Simulation summary

hexagonal Y3RuGa3Ge2 in No. 189 by PBEsol → lowest optical phonon at the zone centre (negative if imaginary) 107.6 cm⁻¹
tetragonal Mg4Sc3Ag in No. 123 by SevenNet-l3i5 (machine-learned potential) → lowest optical phonon at the zone centre (negative if imaginary) 56.93 cm⁻¹
monoclinic Pb2Sn2HgS5 in No. 8 by PBEsol → lowest optical phonon at the zone centre (negative if imaginary) 26.57 cm⁻¹
rhombohedral La2SbSe in No. 166 by SevenNet-0 (machine-learned potential) → lowest optical phonon at the zone centre (negative if imaginary) 75.76 cm⁻¹
Mg4Au2Sn in R-3m by PET-MAD-S 1.6 (machine-learned potential) → lowest optical phonon at the zone centre (negative if imaginary) 51.65 cm⁻¹
orthorhombic Zr3ZnO in No. 63 by PBEsol → lowest optical phonon at the zone centre (negative if imaginary) 100.6 cm⁻¹
tetragonal Ca4YIn5 in No. 123 by PBEsol → lowest optical phonon at the zone centre (negative if imaginary) 47.03 cm⁻¹
monoclinic Ti2Nb2CN3 in No. 12 by PET-OMat-S (machine-learned potential) → lowest optical phonon at the zone centre (negative if imaginary) 137.8 cm⁻¹